First-principles data

LaCoGa3 (I4mm), on the lattice of LaCoSi3
functional: r2SCAN
electronic density of states near the Fermi level (within about 0.2 eV): 0.702 states/eV per atom
direction-averaged Drude plasma frequency: 4.347 eV
in-plane Drude plasma frequency: 4.726 eV
unscreened plasma frequency along c: 3.468 eV
orientation-averaged ρλ product: 11.07 10⁻¹⁶ Ω m²
ρλ figure of merit for basal-plane transport: 9.208 10⁻¹⁶ Ω m²

AgAu$_2$In intermetallic (No. 123)
functional: r2SCAN-L
computed energy gap: 0.00 eV